Computed values

| crystal | case | functional | remark | D_0 [eV] |
|---|---|---|---|---|
| the gas-phase dissociation GeCl3(NMe2) → GeCl3 + NMe2 | - | CCSD(T)//ωB97X-D3(BJ) | not checked against measurements | 3.25 |
| gas-phase dissociation SeMe(OtBu) → SeMe + OtBu | - | B2GP-PLYP-D3(BJ)//ωB97X-D3(BJ) | not checked against measurements | 2.32 |
| gas-phase dissociation Zr(OMe)4 → Zr(OMe)3 + OCH3 | - | CCSD(T)//ωB97X-D3(BJ) | not checked against measurements | 4.93 |
| gas-phase dissociation Cu(nacnac)(C2H4) → Cu(nacnac) + C2H4 | nacnac: N,N'-dimethyl-2,4-pentanediiminato | B2GP-PLYP-D3(BJ)//ωB97X-D3(BJ) | not checked against measurements | 1.48 |
| gas-phase dissociation MnCp(CO)2(OH2) → MnCp(CO)(OH2) + CO | - | ωB97M-V//ωB97X-D3(BJ) | not checked against measurements; a ground state's spin is unsure | 1.17 |
| the gas-phase dissociation Zr(NHMe)(NMe2)3 → Zr(NHMe)(NMe2)2 + NMe2 | - | ωB97M-V//ωB97X-D3(BJ) | not checked against measurements | 3.76 |
| gas-phase dissociation Hf(OMe)3(OSiMe3) → Hf(OMe)3 + OSiMe3 | - | ωB97M-V//ωB97X-D3(BJ) | not checked against measurements | 5.99 |
| the gas-phase dissociation PdCl2(tmeda) → PdCl(tmeda) + Cl | tmeda: tetramethylethylenediamine | r2SCAN-D4//ωB97X-D3(BJ) | not checked against measurements | 3.56 |
| the gas-phase dissociation ZrPh(OMe)3 → ZrPh(OMe)2 + OCH3 | - | ωB97M-V//ωB97X-D3(BJ) | not checked against measurements | 5.04 |
| gas-phase dissociation SbH(iPr)2 → SbH(iPr) + iPr | - | PBE0-D3(BJ)//ωB97X-D3(BJ) | not checked against measurements | 2.09 |
| gas-phase dissociation SbMe2(OSiMe3) → SbMe(OSiMe3) + CH3 | - | r2SCAN-D4//ωB97X-D3(BJ) | not checked against measurements | 2.31 |